Formula  Space group  Case  Method  Result
4H-ZnS  P63mc  +1.6% uniaxial strain along [0001], other dimensions held  PET-OMAD-S (machine-learned potential)  strain energy Es 2.149 meV atom⁻¹; uniaxial tensile stress (negative in compression) 2.226 GPa
mazorite (Ba3P2O8)  -  +6.75% shear deformation between [1-100] and [11-20]  r2SCAN  strain energy Es 7.151 meV atom⁻¹; shear component of the stress tensor 2.322 GPa
K2NiF4-type calcium orthosilicate  -  under biaxial strain of +2% in the (100) plane  PBEsol  strain energy Es 8.297 meV atom⁻¹; direction-averaged in-plane stress σip (positive for tension) 6.094 GPa
orthorhombic potassium aurate(III) (KAuO2)  Cmcm, no. 63  under biaxial strain of -1.5% in the (001) plane  PBEsol  strain energy Es 1.779 meV atom⁻¹; direction-averaged in-plane stress σip (positive for tension) -1.016 GPa
cubic barium zirconium oxide  Pm-3m, no. 221  +1.5% shear deformation between [110] and [001]  rigid-ion Morse (force field)  strain energy Es 0.859 meV atom⁻¹; shear component of the stress tensor 1.242 GPa
trigonal Zn2STe  P3m1, no. 156  uniaxial strain ε = +1% along [11-20]  r2SCAN  strain energy Es 0.566 meV atom⁻¹; uniaxial tensile stress (negative in compression) 0.751 GPa
hexagonal Ag6Mg4SrBa  P6/mmm, no. 191  under biaxial strain of +4.5% in the (10-10) plane  PET-OMAD-S (machine-learned potential)  strain energy Es 20.61 meV atom⁻¹; direction-averaged in-plane stress σip (positive for tension) 3.115 GPa
Si2CN4  Aea2  +2.25% shear strain between [001] and [100]  r2SCAN  strain energy Es 1.852 meV atom⁻¹; shear component of the stress tensor 2.002 GPa